Simulation summary

Calculations on LaCo2B2 [I4/mmm] with r2SCAN meta-GGA yield an unscreened plasma frequency of 3.8 eV, a root-mean-square Fermi velocity of 0.43 ×10⁶ m/s, a D(EF) including both spins of 0.40 per eV per atom, a total e–ph coupling constant of 0.34, an electron–phonon transport coupling constant λtr of 0.34 and a phonon energy ħω where cumulative λtr(ω) reaches λtr/2 of 20 meV.
With r2SCAN meta-GGA, we obtain for Ru2BaP2 [No. 139] an unscreened plasma frequency of 3.3 eV, a root-mean-square Fermi velocity of 0.51 ×10⁶ m/s, a logarithmic moment ωln of the Eliashberg function of 18 meV, an Allen–Dynes root-mean-square phonon frequency ω2 of 26 meV, an Eliashberg function moment 2∫ω α²F(ω) dω of 160 meV² and a phonon energy ħω where cumulative λ(ω) reaches λ/2 of 16 meV.
Calculations on B2 nickel monoaluminide [No. 221] with r2SCAN meta-GGA yield an unscreened plasma frequency of 7.3 eV, a root-mean-square Fermi velocity of 0.78 ×10⁶ m/s, a D(EF) including both spins of 0.39 per eV per atom, a total e–ph coupling constant of 0.27, an electron–phonon transport coupling constant λtr of 0.32 and a phonon energy ħω where cumulative λtr(ω) reaches λtr/2 of 19 meV.
Calculations on Fe8Pt [I4/mmm] with DFT (PBEsol) yield a plasma frequency of the majority-spin carriers of 4.9 eV, a majority-spin density of states at the Fermi level of 0.56 per eV per atom, an EPC constant λ (majority spin) of 0.23, a majority-spin transport electron-phonon coupling constant of 0.25, a minority-spin plasma energy of 2.6 eV and a Fermi-level DOS of minority-spin electrons of 0.38 per eV per atom.
With r2SCAN meta-GGA, we obtain for hexagonal tantalum diboride an unscreened plasma frequency of 9.3 eV, a root-mean-square Fermi velocity of 0.99 ×10⁶ m/s, a logarithmic moment ωln of the Eliashberg function of 19 meV, an Allen–Dynes root-mean-square phonon frequency ω2 of 39 meV, an Eliashberg function moment 2∫ω α²F(ω) dω of 1700 meV² and a phonon energy ħω where cumulative λ(ω) reaches λ/2 of 16 meV.
With r2SCAN meta-GGA, we obtain for Mo2AlC [R3m] a plasma energy ħω_p along a of 5.8 eV and a c-axis plasma frequency of 3.3 eV.
With r2SCAN meta-GGA, we obtain for Y4CN [No. 74] an unscreened plasma frequency of 2.6 eV, a root-mean-square Fermi velocity of 0.31 ×10⁶ m/s, a logarithmic moment ωln of the Eliashberg function of 22 meV, an Allen–Dynes root-mean-square phonon frequency ω2 of 29 meV, an Eliashberg function moment 2∫ω α²F(ω) dω of 250 meV² and a phonon energy ħω where cumulative λ(ω) reaches λ/2 of 20 meV.
Calculations on cubic Laves phase Pt2Gd with DFT (PBEsol) yield a plasma frequency of the majority-spin carriers of 2.7 eV, a majority-spin density of states at the Fermi level of 0.23 per eV per atom, an EPC constant λ (majority spin) of 0.41, a majority-spin transport electron-phonon coupling constant of 0.44, a minority-spin plasma energy of 1.6 eV and a Fermi-level DOS of minority-spin electrons of 0.14 per eV per atom.
When Hf (P63/mmc) is measured, the electron–phonon coupling constant is 0.34 (by McMillan's formula, from Tc and Debye temperature, mu* = 0.13). Calculations on Hf [P6/mmm] with PBEsol+SOC yield an unscreened plasma frequency of 3.7 eV, a root-mean-square Fermi velocity of 0.40 ×10⁶ m/s, a D(EF) including both spins of 0.71 per eV per atom, a total e–ph coupling constant of 0.42, an electron–phonon transport coupling constant λtr of 0.42 and a phonon energy ħω where cumulative λtr(ω) reaches λtr/2 of 11 meV.
Calculations on TiCu3 [Pmmn] with r2SCAN meta-GGA yield an unscreened plasma frequency of 3.8 eV, a root-mean-square Fermi velocity of 0.33 ×10⁶ m/s, a D(EF) including both spins of 0.64 per eV per atom, a total e–ph coupling constant of 0.34, an electron–phonon transport coupling constant λtr of 0.37 and a phonon energy ħω where cumulative λtr(ω) reaches λtr/2 of 17 meV.
Calculations on praseodymium monosilicide [No. 62] with r2SCAN meta-GGA yield an unscreened plasma frequency of 3.2 eV, a root-mean-square Fermi velocity of 0.39 ×10⁶ m/s, a D(EF) including both spins of 0.65 per eV per atom, a total e–ph coupling constant of 0.40, an electron–phonon transport coupling constant λtr of 0.44 and a phonon energy ħω where cumulative λtr(ω) reaches λtr/2 of 14 meV.
Calculations on TaTi3N4 [No. 221] with PBEsol+SOC yield an unscreened plasma frequency of 8.5 eV, a root-mean-square Fermi velocity of 0.80 ×10⁶ m/s, a D(EF) including both spins of 0.42 per eV per atom, a total e–ph coupling constant of 0.96, an electron–phonon transport coupling constant λtr of 1.36 and a phonon energy ħω where cumulative λtr(ω) reaches λtr/2 of 24 meV.
With r2SCAN meta-GGA, we obtain for Sn3PdBa [No. 107] a plasma energy ħω_p along a of 5.0 eV and a c-axis plasma frequency of 3.8 eV.
With r2SCAN meta-GGA, we obtain for C15 Cr2Ta an unscreened plasma frequency of 4.2 eV, a root-mean-square Fermi velocity of 0.32 ×10⁶ m/s, a D(EF) including both spins of 0.91 per eV per atom, a total e–ph coupling constant of 0.77, an electron–phonon transport coupling constant λtr of 0.74 and a phonon energy ħω where cumulative λtr(ω) reaches λtr/2 of 22 meV.
Calculations on RuYSi [No. 62] with r2SCAN meta-GGA yield an unscreened plasma frequency of 3.0 eV, a root-mean-square Fermi velocity of 0.27 ×10⁶ m/s, a logarithmic moment ωln of the Eliashberg function of 18 meV, an Allen–Dynes root-mean-square phonon frequency ω2 of 22 meV, an Eliashberg function moment 2∫ω α²F(ω) dω of 280 meV² and a phonon energy ħω where cumulative λ(ω) reaches λ/2 of 18 meV.
Calculations on BaNi2Ge [Pmmn] with r2SCAN meta-GGA yield an unscreened plasma frequency of 3.5 eV, a root-mean-square Fermi velocity of 0.48 ×10⁶ m/s, a logarithmic moment ωln of the Eliashberg function of 12 meV, an Allen–Dynes root-mean-square phonon frequency ω2 of 16 meV, an Eliashberg function moment 2∫ω α²F(ω) dω of 53 meV² and a phonon energy ħω where cumulative λ(ω) reaches λ/2 of 13 meV.
Calculations on TaHfN [No. 129] with PBEsol+SOC yield a plasma energy ħω_p along a of 5.3 eV and a c-axis plasma frequency of 4.2 eV.
With PBEsol+SOC, we obtain for GaYI [No. 164] a plasma energy ħω_p along a of 2.0 eV and a c-axis plasma frequency of 0.84 eV.
With r2SCAN meta-GGA, we obtain for Ti2SbP [P63/mmc] an unscreened plasma frequency of 2.3 eV, a root-mean-square Fermi velocity of 0.33 ×10⁶ m/s, a D(EF) including both spins of 0.32 per eV per atom, a total e–ph coupling constant of 0.14, an electron–phonon transport coupling constant λtr of 0.15 and a phonon energy ħω where cumulative λtr(ω) reaches λtr/2 of 28 meV.
Calculations on Nb5Ge3B [No. 193] with r2SCAN meta-GGA yield a plasma energy ħω_p along a of 3.3 eV and a c-axis plasma frequency of 4.0 eV.
With r2SCAN meta-GGA, we obtain for Pd2BaP4 [No. 139] an unscreened plasma frequency of 3.0 eV, a root-mean-square Fermi velocity of 0.52 ×10⁶ m/s, a D(EF) including both spins of 0.24 per eV per atom, a total e–ph coupling constant of 0.38, an electron–phonon transport coupling constant λtr of 0.41 and a phonon energy ħω where cumulative λtr(ω) reaches λtr/2 of 12 meV.
With PBEsol+SOC, we obtain for AuPdYSi2 [No. 119] an unscreened plasma frequency of 5.3 eV, a root-mean-square Fermi velocity of 0.78 ×10⁶ m/s, a D(EF) including both spins of 0.31 per eV per atom, a total e–ph coupling constant of 0.32, an electron–phonon transport coupling constant λtr of 0.33 and a phonon energy ħω where cumulative λtr(ω) reaches λtr/2 of 14 meV.
Calculations on La3As2Te [P-3m1] with r2SCAN meta-GGA yield a plasma energy ħω_p along a of 3.4 eV and a c-axis plasma frequency of 2.0 eV.
Calculations on GaHf4Ge [No. 97] with r2SCAN meta-GGA yield a plasma energy ħω_p along a of 3.1 eV and a c-axis plasma frequency of 4.4 eV.
Calculations on Mo3NiB3 [Cmcm] with r2SCAN meta-GGA yield a plasma energy ħω_p along a of 3.6 eV, a Drude plasma frequency along b of 4.1 eV and a c-axis plasma frequency of 3.9 eV.
Calculations on Sc3Cu4Ge4 [Immm] with r2SCAN meta-GGA yield an unscreened plasma frequency of 3.1 eV, a root-mean-square Fermi velocity of 0.56 ×10⁶ m/s, a logarithmic moment ωln of the Eliashberg function of 16 meV, an Allen–Dynes root-mean-square phonon frequency ω2 of 20 meV, an Eliashberg function moment 2∫ω α²F(ω) dω of 72 meV² and a phonon energy ħω where cumulative λ(ω) reaches λ/2 of 19 meV.
Calculations on Ti5Ru4Rh [P4/mmm] with r2SCAN meta-GGA yield an unscreened plasma frequency of 3.9 eV, a root-mean-square Fermi velocity of 0.46 ×10⁶ m/s, a D(EF) including both spins of 0.40 per eV per atom, a total e–ph coupling constant of 0.33, an electron–phonon transport coupling constant λtr of 0.35 and a phonon energy ħω where cumulative λtr(ω) reaches λtr/2 of 22 meV.
With r2SCAN meta-GGA, we obtain for WMo3 [R-3m] an unscreened plasma frequency of 8.2 eV, a root-mean-square Fermi velocity of 0.90 ×10⁶ m/s, a D(EF) including both spins of 0.50 per eV per atom, a total e–ph coupling constant of 0.37, an electron–phonon transport coupling constant λtr of 0.35 and a phonon energy ħω where cumulative λtr(ω) reaches λtr/2 of 23 meV.
With r2SCAN meta-GGA, we obtain for Al3V4 [No. 139] an unscreened plasma frequency of 4.0 eV, a root-mean-square Fermi velocity of 0.41 ×10⁶ m/s, a logarithmic moment ωln of the Eliashberg function of 28 meV, an Allen–Dynes root-mean-square phonon frequency ω2 of 30 meV, an Eliashberg function moment 2∫ω α²F(ω) dω of 280 meV² and a phonon energy ħω where cumulative λ(ω) reaches λ/2 of 30 meV.
Calculations on Ti8CN7 [Fm-3m] with r2SCAN meta-GGA yield an unscreened plasma frequency of 6.0 eV, a root-mean-square Fermi velocity of 0.59 ×10⁶ m/s, a D(EF) including both spins of 0.38 per eV per atom, a total e–ph coupling constant of 0.63, an electron–phonon transport coupling constant λtr of 0.80 and a phonon energy ħω where cumulative λtr(ω) reaches λtr/2 of 31 meV.
Calculations on ZnPdSm [No. 189] with r2SCAN meta-GGA yield an unscreened plasma frequency of 3.8 eV, a root-mean-square Fermi velocity of 0.40 ×10⁶ m/s, a logarithmic moment ωln of the Eliashberg function of 9.8 meV, an Allen–Dynes root-mean-square phonon frequency ω2 of 12 meV, an Eliashberg function moment 2∫ω α²F(ω) dω of 90 meV² and a phonon energy ħω where cumulative λ(ω) reaches λ/2 of 10 meV.
Calculations on In2Ir3Ti2 [No. 166] with PBEsol+SOC yield an unscreened plasma frequency of 3.2 eV, a root-mean-square Fermi velocity of 0.40 ×10⁶ m/s, a logarithmic moment ωln of the Eliashberg function of 15 meV, an Allen–Dynes root-mean-square phonon frequency ω2 of 20 meV, an Eliashberg function moment 2∫ω α²F(ω) dω of 96 meV² and a phonon energy ħω where cumulative λ(ω) reaches λ/2 of 15 meV.